| compound | space group | theory | plasma energy [eV] | √⟨v_F²⟩ [×10⁵ m/s] | ρ<sub>0</sub> × λ [×10⁻¹⁶ Ω m²] | minimum plasma energy ħω_p [eV] | largest principal value of ω<sub>p</sub> [eV] | resistivity–mean free path product along the best axis [×10⁻¹⁶ Ω m²] |
|---|---|---|---|---|---|---|---|---|
| Ba1 Mg5 Sn2 | Immm, No. 71 | r²SCAN | 2.04 | 4.23 | 53.7 | 1.79 | 2.24 | 47.2 |
| Au2 Ga1 Mg8 | C2/m, No. 12 | r²SCAN | 5.74 | 9.00 | 14.0 | 5.45 | 6.16 | 12.2 |
| Al1 Hf6 Sn2 | P-62m, No. 189 | r²SCAN | 2.87 | 3.78 | 22.8 | 1.97 | 4.11 | 10.9 |
| ordered Ba<sub>0.5</sub>Sr<sub>0.25</sub>Ca<sub>0.25</sub> | Pmmm, No. 47 | r²SCAN | 2.15 | 3.83 | 43.2 | 1.99 | 2.44 | 32.7 |